First-principles data

- La7Sc8ThO24 in Pm: DFT (r2SCAN) elastic shear modulus 81 GPa, elastic modulus (E) 209 GPa
- monoclinic VTiO4 in P2_1/m, no. 11: r²SCAN+rVV10 elastic shear modulus 63 GPa, elastic modulus (E) 170 GPa